When GaNiBa in No. 194 is calculated with GGA-PBEsol, the mean density of states in a window of roughly ±0.2 eV centred on E_F is 0.944 states/eV per atom, the ħω_p (directional average) is 4.167 eV, the unscreened plasma energy in the basal plane is 4.511 eV, the intraband plasma frequency ω_p (E ∥ c) is 3.376 eV, the bulk resistivity × MFP, directional mean is 13.71 10⁻¹⁶ Ω m² and the bulk resistivity × MFP, basal plane is 12.73 10⁻¹⁶ Ω m².

When fcc platinum is calculated with WC, the theoretical bandgap is 0.00 eV. As measured, it has a band gap of 0 eV (a metal, no gap).

When TlCdCsCl₆ in No. 149 (biaxially strained by -0.75% in the (0001) plane) is calculated with r²SCAN50+SOC, the theoretical bandgap is 6.52 eV.

We ran r²SCAN on PbO2 in C2/m (at 3 GPa) and found that its cell length b is 3.397 Å, its cell parameter along the c axis is 4.768 Å, its ρ is 9.611 g cm⁻³, its average nearest-neighbour interatomic distance is 2.145 Å, its shortest Pb nearest-neighbour distance is 2.130 Å and its distance from Pb to its farthest first-shell neighbor is 2.236 Å. Measurements on PbO2 (P42/mnm) at ambient pressure find a density of 9.37 g/cm³ (298 K).

When In₂HgCu₂Se₃S₂ in No. 8 is calculated with r²SCAN, the formation energy from the elements is -0.52 eV atom⁻¹.

We ran r²SCAN on WZr₂ in No. 12 and found that its mean density of states in a window of roughly ±0.2 eV centred on E_F is 1.217 states/eV per atom.

We ran PBEsol+SOC on Ba2AlTaO6 in Fm-3m and found that its theoretical bandgap is 3.48 eV.

When CuAg₃ in No. 123 is calculated with MS0, the mean density of states in a window of roughly ±0.2 eV centred on E_F is 0.270 states/eV per atom.

We ran MACE-MPA-0 (machine-learned potential) on Al₄NP₃ in No. 38 and found that its formation energy from the elements is -0.67 eV atom⁻¹.

We ran r²SCAN on ZnSn₂PbS₄ in No. 8 ((100)-plane biaxial strain: +3%, cell clamped out of plane) and found that its static dielectric constant κ is 20.2.

We ran HSE on V₄GePN₂ in No. 187 and found that its theoretical bandgap is 0.00 eV.

When titanium monotelluride in No. 187 is calculated with vdW-DF2, the mean density of states in a window of roughly ±0.2 eV centred on E_F is 0.501 states/eV per atom and the Fermi velocity averaged over the Fermi surface is 1.641 10⁵ m/s.

We ran HSE12 on MgTiZn2 in Fm-3m (remark: without LO-TO splitting) and found that its highest-frequency Γ mode without LO–TO splitting is 272 cm-1.

When Sn₄NiCu in No. 123 is calculated with r²SCAN, the atomic volume is 21.1 Å^3/atom.

When BaSr3Pt4Ni4 in Pmm2 is calculated with r²SCAN, the atomic volume is 18.6 Å^3/atom.

When dihafnium silicide in No. 140 (-1% [110] uniaxial strain) is calculated with r²SCAN, the cell length a is 6.535 Å, the cell parameter along the c axis is 5.179 Å, the ρ is 11.56 g cm⁻³, the average nearest-neighbour interatomic distance is 2.720 Å, the shortest Si nearest-neighbour distance is 2.589 Å and the distance from Si to its farthest first-shell neighbor is 2.794 Å. In the lab, unstrained Hf2Si (tetragonal, I4/mcm) shows a = 6.48, c = 5.21 Å and a density of 11.7 g/cm³ (calculated from lattice constants).

When Al₂Ga₃Sc in No. 164 is calculated with r²SCAN, the ρ(300 K) is 19.0 micro-ohm cm.

We ran BEEF-vdW on BaMgCu2P2 in P-3m1 (-1% biaxial strain in the (11-20) plane) and found that its atomic volume is 18.9 Å^3/atom.

When silicon telluride in No. 166 (fixed Ge₂Te₃ cell) is calculated with r²SCAN, the mean density of states in a window of roughly ±0.2 eV centred on E_F is 0.431 states/eV per atom.

We ran rigid-ion Morse (force field) on LiNbO3-type zinc metatitanate in No. 161 and found that its atomic volume is 10.1 Å^3/atom.

When Cd₃PbS₄ in No. 8 (biaxially strained by +2% in the (100) plane) is calculated with MACE-MPA-0 (machine-learned potential), the atomic volume is 28.2 Å^3/atom.

We ran HSE on ZrAu2 in I4/mmm and found that its mean density of states in a window of roughly ±0.2 eV centred on E_F is 0.335 states/eV per atom and its Fermi velocity averaged over the Fermi surface is 2.525 10⁵ m/s.

When RbCsSe in No. 129 is calculated with GGA-PBEsol, the Debye temperature from elastic wave velocities is 117.2 K.

When nickel perrhenate in No. 164 (biaxially strained by +3% in the (0001) plane) is calculated with r²SCAN+rVV10+SOC, the maximum local spin moment is 1.714 μB and the largest orbital moment magnitude on any atom is 0.113 μB.

We ran PET-OMAD-S (machine-learned potential) on ordered Ga₀.₇₅Al₀.₂₅As in No. 156 and found that its formation energy from the elements is -0.34 eV atom⁻¹.

We ran PBEsol+DMFT on NbZr in No. 221 and found that its largest persistent d-electron local moment in the paramagnet is 0.297 μB, its largest instantaneous d-shell magnetic moment is 1.812 μB and its quasiparticle mass enhancement factor m*/m_b is 1.124.

We ran HSE on GaInTe in No. 156 and found that its Debye temperature from elastic wave velocities is 181.5 K.

We ran GGA-PBEsol on SnBaKRbI₆ in No. 146 and found that its average high-frequency dielectric constant is 3.981, its long-wavelength index of refraction (isotropic average) is 1.995 and its birefringence n_∥ − n_⊥ relative to the optic axis is 0.001.

We ran r²SCAN+SOC on Rh₂Ta in No. 194 and found that its formation energy from the elements is -0.55 eV atom⁻¹.

When Cu3PSe4 in I-42m is calculated with GGA-PBEsol, the formation energy from the elements is -0.14 eV atom⁻¹.

When ordered NaIn₀.₅Ga₀.₅Se₂ in No. 82 is calculated with r²SCAN, the atomic volume is 28.4 Å^3/atom.

We ran r²SCAN on silica in No. 14 ((001)-plane biaxial strain: -2.4%, cell clamped out of plane) and found that its static dielectric constant κ is 4.0. Experimentally, unstrained SiO2 (amorphous, silica glass) has a static permittivity of 3.8 (298 K).